DFT results

compound  symmetry  system  functional  remark  enthalpy of formation [eV/atom]
monoclinic SnSbTe₃  P2₁/m, no. 11  isolated sheet, layer number N = 1  r²SCAN+rVV10  -  -0.11
triclinic Hf₄NbMoC₅N  P1, no. 1  -  r²SCAN+SOC  doubtful: it includes the strain energy of another functional's geometry  -0.81
AuCu4Ag2In2  C2/m  -  GAM  -  -0.02
tetragonal MgLa₆Sn  P4/mmm, no. 123  -  PBEsol  -  -0.27